Simulation summary

When the band of the O-H stretch of OH bonded to Si (one mode per cell) at the reacting site after the step Mg-O-H* + HfCl4 → Mg-O-HfCl3* + HCl (earlier: MgCp2 binds at O-H and loses Cp as CpH, then H2O replaces the grafted group's Cp with OH, releasing CpH) on α-cristobalite SiO<sub>2</sub>(101) slab bearing 4.9 single silanols (≡Si-OH) per square nanometer of surface (slab model with a cell area of 1.6 nm²) is calculated with DFT-PBEsol (remark: not checked against measurements; the product may have lower forms), the IR band intensity per simulation cell (electric field along the surface normal) is 44 km/mol.